Simulation summary

Compound; Space group; System; Functional; Remark; Result
amorphous In-Ga-Zn oxide (In:Ga:Zn = 2:1:2); -; "O atom (bonded to 1 In and 3 Zn; 2.87 Å from the defect) at interstitial H (charge -1; as H on metal; nearest metals Ga at 1.7 Å, In at 1.8 Å, Zn at 3.0 Å, In at 3.0 Å and Zn at 3.1 Å)"; LAK on r2SCAN geometries; "such values missed their lab check; a learned potential made the glass; usually not the lowest form at this charge; includes a lasting rearrangement of the glass"; ¹⁷O quadrupolar coupling constant C_Q -0.91 MHz
Mo(CO)6* on bixbyite Y2O3(111) fluorinated with 3.1 bridging F per nm²; -; molecularly adsorbed at 0.52 per nm²; rev-vdW-DF2//r2SCAN+rVV10; "not checked against measurements; a bond of the surface opens"; Ead (negative values indicate attraction to the surface) -0.83 eV
magnesium oxide (MgO); -; Ga substituting for Mg paired with N substituting for O, charge -1, spin 1/2, about C4v symmetry, nucleus: Ga with 1 N at 1.90 Å and 4 O at 2.22 Å, part of the defect and with the most spin; PBEsol on HSE06 geometries; "this charge is never the stable one; the isotropic part lacks core polarization"; "⁶⁹Ga isotropic hyperfine coupling 4801 MHz; axial hyperfine coupling constant b of ⁶⁹Ga (with A∥ = a + 2b) 38.1 MHz"
clean In2O3(111) (bixbyite, space group Ia-3); -; "surface In atom (bonded to 5 O, and to Cl of the adsorbate; 0.9 Å below the adsorbate-free surface's top heavy atom; one of 2 alike) beside reacted Cl2 (split into Cl (on O) and Cl (on In)), surface coverage 0.56 nm⁻²"; HSE06 ΔSCF on r2SCAN+rVV10 geometries; "its lab check passed, but had no case like this; other products may be lower"; In 3d5/2 relative binding energy (substrate line set to zero) 0.23 eV
half-reaction [TiCl(OH)3(H2O)2](aq) + H⁺(aq) + e⁻ ⇌ [TiCl(OH)2(H2O)3](aq); -; -; LC-ωPBE-D3(BJ)/SMD//B3LYP-D4 with no outer waters; "the same calculation in ωB97M-V/SMD missed its lab check; the method's mean absolute error on like measurements is 0.44 V"; standard-state reduction potential referenced to SHE -0.02 V
Ir(100) + 0.9 Cl/nm² (adsorbed on the bare surface); -; removal of one surface atom as Ir(g), periodic surface cell, 1.18 nm² in area; r2SCAN+rVV10; "not checked against measurements; an upper bound"; energy cost of removal at the easiest site found, with any ligands abstracted from the surface 7.99 eV
Mo(110)-(2×1)-O surface, 0.5 ML O in threefold hollows; -; band of the N-H stretch of NH bonded to two Mo and N (one mode per cell) at the reacting site after the step N2H4 → NHNH2* + H* (N2H4 dissociates at a bond to H), computational cell 1.1 nm² in area; r2SCAN+rVV10; the product may have lower forms; "average length of the stretching bonds 1.021 Å; bond-parallel Cartesian force constant k∥ between the two bonded atoms 38.6 eV/Å²"
an extra Rh atom in amorphous GeSe2; -; charge +3, Fermi level at mid-gap, mean over cells' lowest sites; r2SCAN; "not checked against measurements; a learned potential made the glass; the guest binds to a flaw of the glass in some cells; the glass settled further in some cells"; "solution energy relative to bulk Rh 2.17 eV; incorporation energy relative to an isolated Rh atom -3.23 eV"
hydroxylated α-Al2O3(0001), with 15.3 bridging OH per nm²; -; "band of the O-H stretch of hydrogen-bonded OH bonded to two Al (the highest in wavenumber of 4 such; one mode per cell) at the reacting site after the step O-H* + (O)2HfCl2* → (O)3HfCl* + HCl (earlier: HfCl4 binds at O-H and loses Cl as HCl, then the grafted group loses Cl as HCl to another O-H), 1.4 nm² cell"; PBEsol; "not checked against measurements; the product may have lower forms"; infrared intensity I⊥ (per cell, field perpendicular to the surface plane) 1.2 km/mol
W(C6H6)* → W* + C6H6* on the W(110) surface; -; -; harmonic transition-state theory on RPBE//rev-vdW-DF2; an adsorbate's ring lies on the surface, and has nearly left its metal; "200 °C forward rate constant, log10(k/s⁻¹) 8.7; 300 °C forward rate constant, log10(k/s⁻¹) 9.5; 400 °C forward rate constant, log10(k/s⁻¹) 10.0"
α-quartz SiO2; P3221; As on Si's site next to Hf on Si's site, charge 0, spin 1/2, about C1 symmetry, nucleus: Si with 4 O at 1.61 to 1.62 Å, 3.11 Å from the atom with the most spin; HSE06; this charge is never the stable one; "integrated spin magnetization in the atom's Voronoi volume 0.009 electrons; s-projected spin magnetization within the atom's PAW sphere 0.002 electrons; p-projected spin magnetization within the atom's PAW sphere 0.005 electrons; d-projected spin magnetization within the atom's PAW sphere 0.004 electrons"
Hf-doped GaN (P63mc, 2.78% of Ga sites substituted, 1.2×10²¹ cm⁻³); -; periodic charge-neutral doping, pristine r2SCAN lattice constants, SOC not included; r2SCAN; not checked against measurements; Fermi level relative to the conduction band minimum 1.308 eV
BN; F-43m; C on B's site next to interstitial H, charge -1, spin 1/2, about Cs symmetry, nucleus: B with 4 N at 1.53 to 1.57 Å, 2.21 Å from the atom with the most spin, mean of 2 alike; DD-PBE0 on HSE06 geometries; this charge is never the stable one; "¹¹B Fermi contact term A_iso 6.13 MHz; ¹¹B anisotropic hyperfine constant b (A∥ = a + 2b) 1.29 MHz; ¹¹B quadrupolar coupling constant CQ -0.23 MHz; integrated spin magnetization in the atom's Voronoi volume 0.012 electrons"
unfunctionalized GaN(10-10); -; ordered monolayer of the carboxylic acid C5H10O2 (R-COOH → RCOO* + H*, R = butyl, H* on a surface anion); r2SCAN+rVV10 on rev-vdW-DF2 geometries; "not checked against measurements; a small difference, which magnifies errors"; "ΔE per added molecule (2.43 → 3.04 molecules/nm², ΔE < 0 favorable) -3.9 eV; ΔE per added molecule (3.04 → 4.06 molecules/nm², ΔE < 0 favorable) -2.5 eV"
nitrided SiO2/4H-SiC (polar faces); -; "Si atom (bonded to 1 H at 1.47 Å, 3 O at 1.71 to 1.75 Å and 1 N at 1.89 Å; bonded to the added H; 2.4 Å into the amorphous SiO2 from the interface at the Si face (0001) of 4H-SiC) at interstitial H (charge -1; 2.1 Å into the amorphous SiO2 from the interface at the Si face (0001) of 4H-SiC) in a stack"; HSE06 ΔSCF; "atoms' shifts narrowly missed their lab check; one small model of the interface; the frozen core made Si's shifts 12% too large in test molecules"; Si 2p core-level shift relative to the same atom in the defect-free structure -1.98 eV
amorphous In-Ga mixed oxide with a molar In-to-Ga ratio of 1:1; -; "H atom (of a hydroxyl; nearest O at 0.976 and 1.96 Å; its O has In at 2.18 Å (which has 5 O), In at 2.18 Å (6 O), In at 2.39 Å (6 O)) at interstitial H (charge +1; as a hydroxyl; nearest metals In at 2.5 Å, In at 2.6 Å, In at 2.7 Å, Ga at 2.8 Å and Ga at 2.8 Å)"; LAK on r2SCAN geometries; "such values missed their lab check, which had only other elements; a learned potential made the glass; includes a lasting rearrangement of the glass"; "²H quadrupolar coupling constant (C_Q) 0.261 MHz; EFG asymmetry parameter η 0.06"